Simulation summary

The (11-20) surface plane of ordered Cs$_{0.5}$Na$_{0.5}$CdSb (space group P-3m1, No. 164) (9.7-Å-thick slab) was studied in DFT-PBEsol, where its E$_{surf}$ equals 0.30 J/m2.
Within SevenNet-l3i5 (machine-learned potential), the (100) surface plane of RhNi$_{3}$ (space group I4/mmm, No. 139) (3.5-Å-thick slab) is found to have an E$_{surf}$ of 1.59 J/m2.
The (010) surface of Sc3As2 (space group Pnma) (3.9 Å film) was studied in DFT-r2SCAN, where its E$_{surf}$ equals 1.48 J/m2.
Within DFT-r2SCAN, the (0001) surface plane of V$_{4}$Mo$_{3}$ (space group R-3m, No. 166) (18.6-Å-thick slab) is found to have an E$_{surf}$ of 3.15 J/m2.
Within r2SCAN+SOC, the (100) surface plane of Pt$_{2}$PdB (space group Cmcm, No. 63) (8.4-Å-thick slab) (remark: doubtful: it includes the strain energy of another functional's geometry) is found to have an E$_{surf}$ of 1.75 J/m2.
The (010) surface of MgOsO4 (space group Cmmm) (6.5 Å film) was studied in r2SCAN+D3(BJ), where its E$_{surf}$ equals 0.96 J/m2.
The (001) surface plane of Ca$_{2}$CdO$_{3}$ (space group Immm, No. 71) (20.0-Å-thick slab) was studied in DFT-HSE06, where its E$_{surf}$ equals 1.53 J/m2.
The (10-10) surface of NpIrSn (space group P-62m) (12.6 Å film) was studied in DFT (LDA) (remark: doubtful: it includes the strain energy of another functional's geometry), where its E$_{surf}$ equals 1.64 J/m2.
Within DFT (LDA), the (0001) surface plane of MoGe$_{2}$ (space group P6$_{2}$22, No. 180) (11.2-Å-thick slab) (remark: doubtful: it includes the strain energy of another functional's geometry) is found to have an E$_{surf}$ of 1.69 J/m2.
Within HISS, the (100) surface plane of IrZn$_{8}$ (space group I4/mmm, No. 139) (4.1-Å-thick slab) (remark: doubtful: it includes the strain energy of another functional's geometry) is found to have an E$_{surf}$ of 1.00 J/m2.
The (11-20) surface of InSnBi (space group P3m1) (6.8 Å film) was studied in DFT-HSE06 (remark: doubtful: it includes the strain energy of another functional's geometry), where its E$_{surf}$ equals 0.25 J/m2.
The (110) surface plane of Al$_{2}$NP (space group Pmc2$_{1}$, No. 26) (9.0-Å-thick slab) was studied in HISS (remark: doubtful: it includes the strain energy of another functional's geometry), where its E$_{surf}$ equals 0.96 J/m2.